Computed values

vdW-DF-cx run on rutile manganese(II) fluoride (space group P42/mnm, no. 136) finished: B0 = 89 GPa [lab value: bulk modulus = 89.44 GPa (rutile, 293 K, adiabatic, Hill average of single-crystal constants, pulse ultrasonic)]